Simulation summary

r2SCAN gives the dilute limit of O doping in niobium aluminum carbide Nb4AlC2 (#63) a heat of solution of O on C's site of -3.17 eV, a heat of solution of O on C's site at saturation of 1.92 eV and a change of volume by one atom of O on C's site of -0.9 Å³.
r2SCAN gives the dilute limit of O doping in titanium niobium carbide Ti3NbC2 (#166) a heat of solution of O on C's site of -5.68 eV, a heat of solution of O on C's site at saturation of 0.26 eV and a change of volume by one atom of O on C's site of -2.0 Å³.
r2SCAN gives the dilute limit of O doping in vanadium gallium carbide V4GaC3 (#194) a heat of solution of O on C's site of -2.97 eV, a heat of solution of O on C's site at saturation of 0.69 eV and a change of volume by one atom of O on C's site of 1.7 Å³.
r2SCAN gives the dilute limit of O doping in yttrium carbide Y4C5 (#55) a heat of solution of O on C's site of -5.60 eV, a heat of solution of O on C's site at saturation of 0.97 eV and a change of volume by one atom of O on C's site of -7.3 Å³.